Computed values

1. MgTaNbO6 in P4_2nm, no. 102, neutral Ta antisite on the Nb site, 36-atom cell, from the pure elements: DFT (PBEsol) energy of formation -0.6 eV
2. GeSiN2O in Cm, no. 8, neutral Si interstitial, 30-atom cell, from the pure elements: PBE+D3(BJ) (remark: doubtful: it includes the strain energy of another functional's geometry) energy of formation 2.7 eV
3. CoNiSi4 in P-1, neutral Ni-on-Si antisite (next to 1 Co and 3 Ni), 36-atom cell, from the pure elements: SevenNet-l3i5 (machine-learned potential) energy of formation 0.0 eV
4. In3Te4 in R-3m, no. 166, neutral Te interstitial, 28-atom cell, Te-rich: PBE+D3(BJ) energy of formation 1.8 eV
5. C38-type MnAlGe, neutral missing Al atom, 24-atom cell, from the pure elements: DFT (PBEsol) energy of formation 1.5 eV
6. ordered In0.25Ga0.75Te0.5S0.5 in P3m1, no. 156, neutral missing Ga atom (site 2 of 3), 32-atom cell, from the pure elements: MACE-MPA-0 (machine-learned potential) (remark: doubtful: it includes the strain energy of another functional's geometry) energy of formation 2.1 eV
7. Pb7S2Te5 in C2/m, no. 12, neutral Li at an interstitial site, 42-atom cell, from the pure elements: r2SCAN meta-GGA (remark: doubtful: it includes the strain energy of another functional's geometry) energy of formation 0.1 eV
8. LiYCu4 in F-43m, neutral O interstitial, 24-atom cell, from the pure elements: SevenNet-l3i5 (machine-learned potential) energy of formation -3.2 eV